Calculated properties

reaction Ir(C2H4)2(acac)* + O* → Ir(CH3C(O)CC(CH3)O)(C2H4)2* + OH* on Ir(111), acac: acetylacetonate | harmonic transition-state theory on optB88-vdW//rev-vdW-DF2 (remark: the same calculation in rev-vdW-DF2 missed its lab check on barriers; the barrier may be too low, as DFT didn't follow the whole path) | log10 of the site-normalized forward rate constant in s⁻¹ at unit coverages, 200 °C: -0.8 | log10 of the site-normalized forward rate constant in s⁻¹ at unit coverages, 300 °C: 1.7 | log10 of the site-normalized forward rate constant in s⁻¹ at unit coverages, 400 °C: 3.5 | 300 °C reverse rate constant per site at unit coverages, log10(k/s⁻¹): 0.0
Mo(C6H6)* → Mo* + C6H6* on the Mo(321) surface | harmonic transition-state theory on RPBE//rev-vdW-DF2 (remark: the barrier may be far too high, as the path may not begin at the reactant's lowest pose; DFT didn't follow the whole path) | log10(kf/s⁻¹) at 200 °C: 3.2 | log10(kf/s⁻¹) at 300 °C: 4.9 | log10(kf/s⁻¹) at 400 °C: 6.2 | 300 °C reverse rate constant per site at unit coverages, log10(k/s⁻¹): 5.1
Si3H8(a) → SiH3SiH2SiH2(a) + H(a) on the (110) face of CsCl-prototype RuSi terminated by both Ru and Si | harmonic transition-state theory on r²SCAN+rVV10//rev-vdW-DF2 (remark: the same calculation in rev-vdW-DF2 missed its lab check on barriers; an adsorbate has partly split; the surface itself rearranges; it probably has a faster way to split) | log10(kf/s⁻¹) at 200 °C: 4.5 | log10(kf/s⁻¹) at 300 °C: 5.9 | log10(kf/s⁻¹) at 400 °C: 6.8 | 300 °C reverse rate constant per site at unit coverages, log10(k/s⁻¹): 7.0
elementary step Ru(C2H4)Cl(CO)3* + * → RuCl(CO)3* + C2H4* on Ru(0001) | harmonic transition-state theory on optB88-vdW//rev-vdW-DF2 (remark: the same calculation in rev-vdW-DF2 missed its lab check on barriers; a ligand is bound by another atom than usual; only an estimate, as no saddle converged) | log10(kf/s⁻¹) at 200 °C: 5.9 | log10(kf/s⁻¹) at 300 °C: 7.4 | log10(kf/s⁻¹) at 400 °C: 8.5
H2O* + Cl* -> HCl* + OH* on Rh (211) | harmonic transition-state theory on optB88-vdW//rev-vdW-DF2 (remark: the same calculation in rev-vdW-DF2 missed its lab check on barriers; freeing the products takes more than this barrier; a reactant or product has no intact minimum) | log10 of the site-normalized forward rate constant in s⁻¹ at unit coverages, 200 °C: 0.1 | log10 of the site-normalized forward rate constant in s⁻¹ at unit coverages, 300 °C: 2.1 | log10 of the site-normalized forward rate constant in s⁻¹ at unit coverages, 400 °C: 3.5
the reaction SiHBr* → SiBr* + H* on Si-terminated tetragonal MoSi2(112) | harmonic transition-state theory on optB88-vdW//rev-vdW-DF2 (remark: the same calculation in rev-vdW-DF2 missed its lab check on barriers; the barrier may be too low, as DFT didn't follow the whole path) | log10(kf/s⁻¹) at 200 °C: 6.5 | log10(kf/s⁻¹) at 300 °C: 7.6 | log10(kf/s⁻¹) at 400 °C: 8.4
the reaction Ta(NH3)Cl* → TaCl* + NH3* on N-terminated ε-TaN(10-11) | harmonic transition-state theory on rev-vdW-DF2 (remark: this method missed its lab check on barriers) | log10(kf/s⁻¹) at 200 °C: 7.1 | log10(kf/s⁻¹) at 300 °C: 8.0 | log10(kf/s⁻¹) at 400 °C: 8.7 | 300 °C reverse rate constant per site at unit coverages, log10(k/s⁻¹): 4.5
MoO(NH3)Cl3* decomposition to MoO(NH3)Cl2* + Cl* over Mo/N-terminated β-Mo2N(001) | harmonic transition-state theory on optB88-vdW//rev-vdW-DF2 (remark: the same calculation in rev-vdW-DF2 missed its lab check on barriers) | log10(kf/s⁻¹) at 200 °C: 7.7 | log10(kf/s⁻¹) at 300 °C: 8.7 | log10(kf/s⁻¹) at 400 °C: 9.3 | 300 °C reverse rate constant per site at unit coverages, log10(k/s⁻¹): 8.2